{"formula": "isolated slab with 8 metal-atom layers built from bulk ferroelectric Pca21 Hf0.5Zr0.5O2 in the (101) orientation", "case": "P ∥ c, alternating Hf/Zr planes, 4 H2O(ads) per face and 1 H⁺ moved (P+ face → P− face) per 37 Å²", "xc": "r2SCAN+rVV10", "remark": "not checked against measurements; the bare film is only metastable; some molecules are loosely bound and turn easily; sensitive to the arrangement of H", "change in ionisation energy from the bare film (from the bulk band edge, mean of both faces) [eV]": -1.03}
{"formula": "isolated slab with 4 metal-atom layers built from bulk ferroelectric Pca21 HfO2 in the (100) orientation", "case": "polar axis [001], H2O-covered surfaces (2 H2O/25 Å² each)", "xc": "HSE06 on r2SCAN+rVV10 geometries", "remark": "not checked against measurements; sensitive to the arrangement of H", "change in ionisation energy from the bare film (from the bulk band edge, mean of both faces) [eV]": -1.72}